First-principles data

formula & system & theory & remark & result \\
\hline
HfI4 adsorbed on dried amorphous SiO2, with strained, exposed Si and 1.4 free OH per nm² & coverage 0.69 per nm², intact & HSE06-D3//r2SCAN+rVV10 & the same calculation in r2SCAN+rVV10 missed its lab check; one small patch, and a learned potential made the glass; the surface is metastable, as it has a lower form; at best metastable, as a reacted form is lower in r2SCAN+rVV10 & adsorption energy (negative if bound) -1.52 eV \\
atomic Br adsorbed on Si(100)-(2×1), with one OH and one H on each dimer, and every OH on the same side of the row & coverage 0.85 per nm² & RPBE-D3//r2SCAN+rVV10 & not checked against measurements; a self-trapped state could be lower; the gap nearly closes, so it's sensitive to the cell and method & adsorption energy (negative if bound) -1.45 eV; adsorption energy (against half a free Br2 molecule) -0.33 eV \\
SiH3(NEt2) adsorbed on amorphous Al2O3 with 7.2 OH per nm² & coverage 0.90 per nm², intact & ωB97M-V//r2SCAN+rVV10 & not checked against measurements; one small patch, and a learned potential made the glass; the surface is metastable, as it has a lower form & adsorption energy (negative if bound) -1.34 eV \\
HNMe2 adsorbed on chlorinated monoclinic HfO2(-111), with 2.3 terminal Cl and 6.9 bridging Cl per nm² & molecularly adsorbed at 0.76 per nm² & RPBE-D3//r2SCAN+rVV10 & not checked against measurements & adsorption energy (negative if bound) -0.50 eV \\